Simulation summary

formula & space group & functional & remark & ΔE_f [eV per atom] \\
\hline
HfSe2IBr & C2, no. 5 & BEEF-vdW & - & -1.1 \\
Al2Ga2SnSb2Te & C2, no. 5 & hybrid DFT (HSE06) & - & -0.2 \\
Ca2Cu & I4/mmm & SevenNet-0 (machine-learned potential) & - & -0.1 \\
TaMoIrPt & Pmmm & DFT (LDA) & doubtful: it includes the strain energy of another functional's geometry & -0.5 \\
RbSnP & P3m1 & DFT (r2SCAN) & - & -0.4 \\
La3Zr2N4 & P-3m1, no. 164 & DFT (r2SCAN) & - & -1.5 \\
Ir2In2B & Immm & DFT-PBEsol & - & -0.2 \\
AgZnVS4 & I-4 & DFT-PBEsol & - & -0.5 \\